crystal; system; theory; remark; Zn 2p3/2 core-level binding energy (CLBE, from the surface's pre-adsorption vacuum level, aligned to one measured peak) [eV]
hydroxylated w-ZnO(0001) with a bridging OH coverage of 5.6 nm⁻²; "surface Zn atom (bonded to 3 O, and to N of the adsorbate; 1.2 Å below the adsorbate-free surface's top heavy atom; one of 2 alike) beside the adsorbed product of the step OH* + NH3 → NH2* + H2O, surface coverage 0.92 nm⁻²"; PBEsol ΔSCF on r2SCAN+rVV10 geometries; "the slab has an unscreened polarization field; the slab's own field lowers the top's lines by roughly 0.2 eV against the substrate's; its calibration, in a metal, may not carry over; the product may have lower forms"; 1024.19